Computed values

Ge3Se4 [Fd-3m] / r2SCAN+rVV10 / mass per unit volume 5.18 g/cm^3 / ΔE vs. competing phases 138 meV per atom / cohesive energy 3.41 eV atom⁻¹ / DOS at E$_{F}$ 0.28 per eV per atom
strontium calcium indium nitride SrCa$_{2}$In$_{2}$N$_{4}$ [P2$_{1}$/m, No. 11] / r2SCAN / mass per unit volume 4.91 g/cm^3 / ΔE vs. competing phases 67 meV per atom / cohesive energy 3.98 eV atom⁻¹ / DOS at E$_{F}$ 0.03 per eV per atom
Mo2FeB2 [P4/mbm] / r2SCAN / shear elastic modulus 187 GPa / E 461 GPa
CrTiF₈ [#2] / r2SCAN+U+rVV10 (remark: the magnetic order is undecided) / net magnetization 0.07 μ_B/atom